rhombohedral ZnTiI6 in R-3, rhombohedral
functional: GGA-PBE
remark: doubtful: it includes the strain energy of another functional's geometry
energy of formation: -0.7 eV per atom

BiVS4 in P-6m2, spins alternating (0001) planes
functional: PBE+D3(BJ)
net moment: 0.0 μB per atom

MnZnO2 in Pmc21, -1% biaxial strain in the (001) plane
functional: GGA-PBE
volume: 13 Å³ per atom

Co7AuIn4 in P2/m
functional: MACE-MPA-0 (machine-learned potential)
bulk modulus: 137 GPa

rhombohedral Pt2CoNiSi8 in R3m, rhombohedral
functional: SevenNet-l3i5 (machine-learned potential)
energy of formation: -0.4 eV per atom

monoclinic HfV3O8 in C2/m, monoclinic, at the lattice parameters of HfNb3O8
functional: GGA-PBEsol
net moment: 0.2 μB per atom

orthorhombic Ru5Ga3 in Cmmm, orthorhombic, at the lattice parameters of Ni5Ga3
functional: GGA-PBE
density of states within about 0.2 eV of the Fermi level: 1.114 states/eV per atom
spin polarisation near the Fermi level: 1.02 %
largest spin moment on one atom: 0.335 μB

Ag2Cu2Al in I4mm, -2.4% biaxial strain in the (001) plane, other dimensions held
functional: SevenNet-0 (machine-learned potential)
energy relative to the unstrained cell: 11.55 meV/atom
mean in-plane stress, positive in tension: -5.448 GPa

zinc-blende GaN in F-43m, +1% biaxial strain in the (001) plane
functional: r²SCAN
lowest optical phonon at the zone centre (negative if imaginary): 534.8 cm⁻¹
mean electronic relative permittivity: 5.553
measured: unstrained GaN (zinc blende, F-43m): electronic permittivity 5.35 (single crystal, 300 K)

ordered TaTe1.5Se0.5, nanosheet
functional: GGA-PBE
energy of formation: -0.4 eV per atom

hexagonal Nb4VSe8 in P63/mmc, hexagonal, under an applied pressure of 2 GPa
functional: r²SCAN
lattice constant a: 6.927 Å
lattice constant c: 12.66 Å
density: 6.655 g/cm³
mean distance to the nearest neighbour: 2.547 Å
shortest distance from Se to its first shell of neighbours: 2.526 Å
longest distance from Se to its first shell of neighbours: 2.618 Å
measured: Nb4VSe8 (Co1/4NbSe2 type, P63/mmc) at ambient pressure: c = 12.66 Å (powder)

tetragonal Sc2AgCuCl8 in P-4, tetragonal
functional: SevenNet-l3i5 (machine-learned potential)
remark: without LO-TO splitting
top optical phonon: 359 cm⁻¹